Computed values

[HSE06 on r2SCAN geometries] amorphous InGaZnO4 of low density (5.53 g/cm³), O atom (bonded to 1 In and 2 Ga; 2.57 Å from the defect) at interstitial H (charge -1; as a hydroxyl; nearest metals Ga at 2.4 Å, In at 2.6 Å, In at 2.7 Å, Ga at 2.7 Å and Ga at 2.9 Å) (remark: such values missed their lab check; a learned potential made the glass; metals trap two of the electrons, and in HSE06 such forms are almost never as stable as charge +1): electric quadrupole coupling constant C_Q of the O-17 nucleus = 5.17 MHz
[PBEsol ΔSCF on r2SCAN+rVV10 geometries] amorphous SiO2 surface with Si-CH3 species at an areal density of 4.1 nm⁻², C atom (in C4H8O; bonded to 3 H and C) of reacted butanal (turned into C5H11O (with CH3 from the slab, on Si)), adsorbed at an areal density of 0.69/nm² (remark: its lab check passed, but had no case like this; one small patch, and a learned potential made the glass; other products may be lower): E_B(C 1s) (adsorbate-free surface E_vac = 0, calibrated to one experimental line) = 289.73 eV
[one-shot HSE06 on r2SCAN+rVV10 orbitals and geometries] a free-standing (110) film of 6 cation layers cut from tetragonal (P42/nmc) HfO2, indexed on a 3.6 × 3.6 × 5.2 Å cell, with 1 NH3 taken up on each face per 26 Å² cell (remark: not checked against measurements; the film left that phase as it relaxed, and what it became depends on the search): surface excess energy per unit area relative to the parent crystal and gaseous NH3 at 0 K, averaged over both sides = 0.321 J m⁻², excess energy over the bulk monoclinic (P21/c) polymorph and free NH3 molecules at 0 K = 242.2 meV per cation
[HSE06] tetragonal rutile SnO2, O_i defect, charge +1, spin 1/2, about C1 symmetry, nucleus: Sn with 6 O at 1.96 to 2.10 Å, 2.09 Å from the atom with the most spin (remark: the isotropic part lacks core polarization): a_iso(¹¹⁹Sn) = 40.5 MHz, axial component b of the tin-119 hyperfine tensor (A∥ = A_iso + 2b) = -3.05 MHz
[PBEsol] charge-compensated Ba-doped tetragonal ZrO2 (P42/nmc) with Ba on 6.25% of cation sites and vacancies on 3.12% of O sites, epitaxially strained to the (001) plane of the polar phase at -2% biaxial strain, in its own lowest-energy orientation, single Zr30Ba2O62 SQS (remark: the same calculation in r2SCAN+rVV10 missed its lab check; the tetragonal cell is distorted, and is tetragonal only on average): orientationally averaged static dielectric constant, clamped cell = 38.2, static ε_r normal to the film (constant strain, C_4 axis along the film normal) = 27.3, lowest principal static dielectric constant at constant strain = 26.9, intermediate principal static dielectric constant (strain-clamped) = 41.0, largest principal static relative permittivity ε^S = 46.7
[LDA] antipolar o-Hf0.5Zr0.5O2 (Pbca) with Ge substituted at 6.25% of the cation sites, epitaxially strained to the (111) plane of the polar phase at -2% biaxial strain, in its own lowest-energy orientation, single Hf15Zr15Ge2O64 SQS (remark: not checked against measurements): shortest lattice parameter of the pseudocubic cell = 4.929 Å, second-longest pseudocubic lattice parameter = 4.970 Å, longest cell edge in the pseudocubic setting = 5.150 Å
[rev-vdW-DF2] clean Ru(0001), ordered monolayer of the carboxylic acid C12H24O2 (R-COOH → RCOO* + ½ H2, R = undecyl), 1-molecule cell, 5.29 molecules/nm² (remark: not checked against measurements): reaction energy per molecule relative to the uncoated surface and gas-phase molecules (negative = favorable) = -2.12 eV, ΔE_rxn per unit area (vs uncoated surface + gas, negative if exothermic) = -11.2 eV/nm², surface work function prior to functionalisation = 5.35 eV
[PBEsol ΔSCF on r2SCAN+rVV10 geometries] hydroxylated α-Al2O3(0001), with 15.3 bridging OH per nm², surface Al atom (bonded to 5 O; 1.4 Å below the adsorbate-free surface's top heavy atom) beside the adsorbed product of the step O-MoF5* + H2O → O-MoF4(OH)* + HF (earlier: MoF6 binds at O-H and loses F as HF), coverage 0.73 per nm² (remark: its lab check passed, but had no case like this; its calibration, in a metal, may not carry over; the product may have lower forms): E_B(Al 2p3/2) (adsorbate-free surface E_vac = 0, calibrated to one experimental line) = 77.81 eV
[ωB97M-V//ωB97X-D3(BJ)] gaseous RuO(tmm)(CO)2, tmm: trimethylenemethane (remark: the singlet is spin-contaminated, so the true gap may be twice this; a species has a lower, rearranged form): relative energy of the singlet (triplet taken as zero) = 36.6 kJ mol⁻¹
[HSE06] interstitial H near the interface of HfO2/SiO2 on Si(001), 0.2 Å into Si from interface 1, upper Si(001)/SiO2 interface, 2 Si bonds at q = +1, 1 Si bonds at q = -1 (remark: one site in one model; this method missed its lab check): A_iso(29Si) of the atom with the highest spin population, q = 0 = -233.9 MHz
[transition-state theory on r2SCAN+rVV10] non-crystalline Si3N4 with 4.3 surface NH2 and 4.3 surface NH per square nanometer, reaction [C4H10N]H* + HfCp(NMe2)3 → [C4H10N]Hf(C5H5)(NMe2)2* + HNMe2 (HfCp(NMe2)3 = (cyclopentadienyl)tris(dimethylamido)hafnium) at a full inhibitor layer of butylamine (bound by BuNH2 → C4H11N*; 1.7 per nm²), in-plane cell area 1.16 nm², pressure of the gas 10 Pa (remark: not checked against measurements; a product has no bond to the surface, and might desorb; an unconfirmed saddle; its edge-sharing tetrahedra may be unusually reactive; one patch of a glass that a learned potential made; other bonds change too; the slab has a lower form; with estimated vibrations): log10(r_net / s⁻¹) per site at 150 °C, competing reactions neglected = -2.6, log10(r_net / s⁻¹) per site at 250 °C, competing reactions neglected = -2.8, log10(r_net / s⁻¹) per site at 350 °C, competing reactions neglected = -2.9
[rev-vdW-DF2] PF on the (110) surface of molybdenum (remark: some starts fell apart, so it may be short-lived): total net Bader charge summed over the adsorbate atoms = -0.72 e, work function change upon adsorption at one adsorbate per 1.12 nm² = 0.27 eV, maximum harmonic vibrational wavenumber of the adsorbate = 760 cm-1
[r2SCAN] non-crystalline In–Ga–Zn oxide with [In]:[Ga]:[Zn] = 5:1:6, Zn atom (bonded to 5 O; to 4 O without the defect; 3.27 Å from the defect) at interstitial H (charge -1; as a hydroxyl; nearest metals Zn at 2.4 Å, Zn at 2.5 Å, In at 2.5 Å, Zn at 2.5 Å and In at 2.9 Å) (remark: not checked against measurements; a learned potential made the glass; metals trap two of the electrons, and in HSE06 such forms are almost never as stable as charge +1; includes a lasting rearrangement of the glass; without the cell's charged background, about 0.2 eV higher per unit of positive charge; with the core hole its sign may differ): initial-state Zn 1s core-level binding energy shift relative to the Zn average in the defect-free film = -0.25 eV, initial-state Zn 1s core-level shift (CLS) from the same atom's binding energy in the pristine structure = -0.33 eV
[HSE06 on r2SCAN geometries] non-crystalline In–Ga–Zn oxide with [In]:[Ga]:[Zn] = 4:1:1, O atom (bonded to 2 In and 1 Ga; 3.58 Å from the defect) at an O vacancy (charge +2; the missing O was bonded to 3 In and 1 Ga; nearest metals In at 2.2 Å, In at 2.4 Å, Ga at 2.6 Å, In at 2.8 Å and In at 3.8 Å) (remark: such values missed their lab check; a learned potential made the glass): electric quadrupole coupling constant C_Q of the O-17 nucleus = 5.21 MHz
[ωB97X-D3(BJ)] gaseous PHCl2⁺, doublet, cation of: dichlorophosphine: zero-point energy E_ZP = 0.344 eV
[rev-vdW-DF2] H-passivated Si(100)-2×1 surface made up of H–Si–Si–H dimers, band of the Si-B stretch of B bonded to two Cl and Si (mixed with the symmetric B-Cl stretch of Cl bonded to B; one mode per cell) at the reacting site after the step Si-H* + BCl3 → Si-BCl2* + HCl, slab model with a cell area of 1.2 nm² (remark: the product may have lower forms): ⟨d⟩ of the stretching bonds = 2.007 Å